Computed values

Calculations on rhombohedral Ga$_{4}$Al$_{3}$PAs$_{6}$ (R3m) (+1.5% uniaxial strain parallel to [0001]) with DFT (PBEsol) (remark: without LO-TO splitting) yield a highest-frequency Γ mode without LO–TO splitting of 401 1/cm. With HSE06 hybrid DFT, we obtain for monoclinic WO$_{3}$ (P2$_{1}$/c) (ε = +3% along [010], all other strain components zero) (remark: without LO-TO splitting) a highest-frequency Γ mode without LO–TO splitting of 1091 1/cm. With DFT (PBEsol), we obtain for tetragonal CoNiZnGa (I$\bar{4}$m2) (remark: without LO-TO splitting) a highest-frequency Γ mode without LO–TO splitting of 250 1/cm. Calculations on B2NP (P3m1) (+3% biaxial strain in the (10-10) plane) with PET-OMAD-S (machine-learned potential) (remark: without LO-TO splitting) yield a highest-frequency Γ mode without LO–TO splitting of 887 1/cm. With GAM, we obtain for rhombohedral LuCoH$_{6}$ (R$\bar{3}$m) (lattice parameters set to LaCoH$_{6}$ values) (remark: without LO-TO splitting) a highest-frequency Γ mode without LO–TO splitting of 1790 1/cm. Calculations on rhombohedral ZrNb$_{3}$C$_{3}$ (R3m) (at 1.5 GPa) with DFT (PBEsol) (remark: without LO-TO splitting) yield a highest-frequency Γ mode without LO–TO splitting of 672 1/cm. With PET-OMAD-S (machine-learned potential), we obtain for cubic Pd$_{3}$In (Pm$\bar{3}$m) (ε = +2% along [001], all other strain components zero) (remark: without LO-TO splitting) a highest-frequency Γ mode without LO–TO splitting of 193 1/cm. Calculations on tetragonal Cs$_{2}$SeI$_{4}$ (I4/mmm) ((001) in-plane biaxial strain of +2.4%) with r²SCAN+D3(BJ) (remark: without LO-TO splitting) yield a highest-frequency Γ mode without LO–TO splitting of 136 1/cm. With HSE12s, we obtain for monoclinic BaAu$_{2}$SiSe$_{2}$Te$_{2}$ (C2) (remark: without LO-TO splitting) a highest-frequency Γ mode without LO–TO splitting of 413 1/cm. With PET-MAD-S 1.6 (machine-learned potential), we obtain for rhombohedral AgAuSn (R$\bar{3}$m) (remark: without LO-TO splitting) a highest-frequency Γ mode without LO–TO splitting of 172 1/cm. Calculations on SnTiGe2Te2 (P4mm) with r2SCAN meta-GGA (remark: without LO-TO splitting) yield a highest-frequency Γ mode without LO–TO splitting of 214 1/cm. With r2SCAN meta-GGA, we obtain for alpha-rhombohedral B (remark: without LO-TO splitting) a highest-frequency Γ mode without LO–TO splitting of 1191 1/cm. With DFT (PBEsol), we obtain for 4H-Ag (remark: without LO-TO splitting) a highest-frequency Γ mode without LO–TO splitting of 180 1/cm. With DFT (PBEsol), we obtain for orthorhombic CaLaCu$_{4}$ (Imm2) (lattice parameters set to CaLaAu$_{4}$ values) (remark: without LO-TO splitting) a highest-frequency Γ mode without LO–TO splitting of 165 1/cm. With DFT (PBEsol), we obtain for Ti2NbMoN4 (P-6m2) (remark: without LO-TO splitting) a highest-frequency Γ mode without LO–TO splitting of 611 1/cm. Calculations on hexagonal HfSi$_{2}$ (P6$_{2}$22) with DFT (PBEsol) (remark: without LO-TO splitting) yield a highest-frequency Γ mode without LO–TO splitting of 356 1/cm.